Computed values

According to r²SCAN, HgMoNi2 (space group P4/mmm) has a single-crystal elastic constant C33 of 212.9 GPa, a single-crystal elastic constant C44 of 77.04 GPa, a polycrystalline Poisson's ratio ν (Hill average) of 0.341, a longitudinal sound speed in the polycrystalline material of 4.631 km/s, a transverse wave speed c_T in a polycrystalline solid of 2.276 km/s and a Debye temperature Θ_D from the average sound velocity of 315.2 K. At the PET-MAD-S 1.6 (machine-learned potential) level, Zr substituting for V in TaV2Ge6 (space group C222) (1 in 8) shows an energy of substitution of -1.0 eV. At the SG4 level, Sc5GeSe2S3 (space group C2/m) shows an average DOS within approximately ±0.4 eV of the Fermi level of 0.234 states/eV per atom. According to r²SCAN, fluorine replacing oxygen (F_O) in Na2TlPO4 (space group I-42m) (substitution level 1/16) (remark: doubtful) has an energy of substitution of 1.8 eV. At the optPBE-vdW level, SnTiNb2S8 (space group Cm) (remark: doubtful: it includes the strain energy of another functional's geometry) shows a formation energy from the elements of -1.0 eV/atom. According to HSE, a neutral P vacancy (4-fold site) in Y2Ni4CuP3 (space group P-4m2) (40-atom cell) has an average DOS within approximately ±0.4 eV of the Fermi level of 0.369 states/eV per atom. According to HSE, Ba4Pd5Rh3Cd4 (space group Cm) has an average DOS within approximately ±0.4 eV of the Fermi level of 0.405 states/eV per atom. At the TM level, fluorine replacing carbon (F_C) (site 6 of 6) in Si2C3 (space group Cm) (substitution level 1/30) shows a total spin moment m_s of the cell of 1 μB and a maximum local spin moment of 0.340 μB.